## tetragonal CaBiO$_{2}$I (#107)
PBEsol results
E$_{f}$: -1.93 eV atom⁻¹